Relaxed structures from a DFT study of the gas-phase protolysis Ni(acac)2 + CH3CH(CH3)OH → Ni(CH3CH(CH3)O)(acac) + Hacac; Hacac: acetylacetone (enol), acac: acetylacetonate

They can include metastable forms and fragments. Learned potentials proposed many of the starting structures.

A free molecule (8 C, 14 H, 1 Ni and 3 O atoms, triplet), relaxed in ωB97X-D3(BJ):
26
pbc="F F F"
Ni 0.416 1.147 0.734
C 0.629 1.576 -2.515
H 0.221 0.604 -2.19
H -0.171 2.331 -2.451
H 0.939 1.485 -3.569
C 1.806 1.973 -1.625
H 2.212 2.936 -1.993
C 2.922 0.93 -1.655
H 2.54 -0.041 -1.302
H 3.749 1.239 -0.997
H 3.319 0.802 -2.676
O 1.373 2.185 -0.299
C -0.219 -2.986 0.103
H -0.999 -3.682 0.44
H -0.21 -2.95 -0.997
H 0.767 -3.354 0.425
C -0.417 -1.587 0.635
O 0.461 -0.742 0.279
C -1.521 -1.31 1.47
H -2.201 -2.13 1.7
C -1.784 -0.062 2.049
C -2.97 0.109 2.964
H -2.615 0.451 3.949
H -3.621 0.9 2.561
H -3.547 -0.817 3.084
O -1.08 0.993 1.876

A free molecule (8 C, 14 H, 1 Ni and 3 O atoms, singlet), relaxed in ωB97X-D3(BJ):
26
pbc="F F F"
Ni -0.763 -1.158 0.099
C -0.978 0.474 3.134
H -0.642 0.925 4.082
H -0.656 1.123 2.304
H -2.078 0.432 3.139
C -0.396 -0.928 2.955
H -0.729 -1.555 3.806
C 1.132 -0.92 2.932
H 1.515 -1.943 2.79
H 1.493 -0.292 2.102
H 1.541 -0.522 3.875
O -0.907 -1.53 1.79
C 1.297 2.269 -1.101
H 0.724 2.996 -0.505
H 2.233 2.067 -0.558
H 1.528 2.701 -2.083
C 0.505 0.989 -1.202
O 0.219 0.448 -0.087
C 0.144 0.49 -2.469
H 0.454 1.053 -3.348
C -0.592 -0.688 -2.665
C -0.933 -1.145 -4.06
H -0.547 -0.465 -4.831
H -0.519 -2.153 -4.218
H -2.027 -1.224 -4.153
O -1.019 -1.442 -1.727

The reactants' complex (13 C, 22 H, 1 Ni and 5 O atoms, triplet), relaxed in ωB97X-D3(BJ):
41
pbc="F F F"
Ni 0.381 0.687 -0.313
C -1.475 2.652 2.941
H -1.932 2.276 3.866
H -0.603 3.276 3.189
H -2.196 3.294 2.411
C -1.033 1.544 2.012
O -0.513 1.925 0.924
C -1.245 0.202 2.401
H -1.704 0.033 3.376
C -0.95 -0.934 1.624
C -1.309 -2.302 2.162
H -0.4 -2.922 2.191
H -2.011 -2.786 1.464
H -1.76 -2.262 3.162
O -0.417 -0.936 0.47
C 2.951 -1.256 -3.128
H 2.942 -0.515 -3.943
H 3.953 -1.698 -3.05
H 2.224 -2.041 -3.389
C 2.508 -0.584 -1.848
O 1.35 -0.05 -1.89
C 3.366 -0.577 -0.742
H 4.33 -1.076 -0.849
C 3.105 0.083 0.484
C 4.173 0.076 1.556
H 3.753 -0.367 2.472
H 5.074 -0.478 1.259
H 4.444 1.116 1.793
O 2.047 0.705 0.778
C -2.342 -0.93 -2.283
H -1.877 -1.426 -1.418
H -3.371 -1.303 -2.405
H -1.775 -1.204 -3.188
C -2.35 0.579 -2.08
H -2.78 1.07 -2.972
C -3.131 1.015 -0.853
H -3.028 2.099 -0.696
H -2.767 0.499 0.048
H -4.197 0.777 -0.987
O -1 1.078 -1.942
H -0.436 0.658 -2.61

The reactants' complex (13 C, 22 H, 1 Ni and 5 O atoms, triplet), relaxed in ωB97X-V:
41
pbc="F F F"
Ni 0.379 0.681 -0.323
C -1.454 2.648 2.939
H -1.914 2.278 3.865
H -0.572 3.261 3.186
H -2.166 3.301 2.409
C -1.024 1.535 2.01
O -0.514 1.91 0.914
C -1.235 0.193 2.404
H -1.687 0.022 3.383
C -0.942 -0.941 1.62
C -1.292 -2.313 2.153
H -0.379 -2.93 2.178
H -1.993 -2.8 1.456
H -1.74 -2.28 3.156
O -0.415 -0.935 0.463
C 2.961 -1.254 -3.125
H 2.944 -0.515 -3.942
H 3.968 -1.69 -3.05
H 2.239 -2.046 -3.382
C 2.518 -0.584 -1.845
O 1.355 -0.057 -1.883
C 3.376 -0.569 -0.738
H 4.345 -1.062 -0.84
C 3.101 0.089 0.487
C 4.158 0.093 1.57
H 3.731 -0.356 2.482
H 5.068 -0.453 1.283
H 4.415 1.136 1.812
O 2.034 0.704 0.77
C -2.382 -0.932 -2.283
H -1.941 -1.441 -1.41
H -3.419 -1.28 -2.42
H -1.809 -1.221 -3.181
C -2.355 0.578 -2.079
H -2.76 1.08 -2.978
C -3.141 1.035 -0.863
H -3.014 2.118 -0.706
H -2.803 0.511 0.045
H -4.213 0.823 -1.012
O -0.994 1.041 -1.925
H -0.434 0.622 -2.6
